rhombohedral Cl₂Li₅N (R3̄m), [11̄00] axis strained uniaxially by +0.75% by DFT-HSE06 -> computed smallest direct gap 3.181 eV